Calculated properties

Within r2SCAN, rhombohedral Eu2BN2I in R-3m is found to have a computed band gap of 0.26 eV.
Within HSE06, monoclinic H2BOF3 in P21/c is found to have a computed band gap of 10.39 eV.
Within HSE06, triclinic LiCoBO3 in P-1 is found to have a computed band gap of 4.96 eV.
C17H17N3O2 in Pc was studied in r2SCAN+rVV10, where its computed band gap equals 2.37 eV.
trigonal MgSb4Se7 in P-3m1 was studied in HSE06, where its computed band gap equals 0.51 eV.
Within HSE06, triclinic C13H9ClN4OS in P-1 is found to have a computed band gap of 3.50 eV.
triclinic AgInCr2O8·2H2O in P-1 was studied in HSE06, where its computed band gap equals 2.77 eV.
Within r2SCAN, tetragonal VNiRhPd in I-4m2 is found to have a computed band gap of 0.00 eV.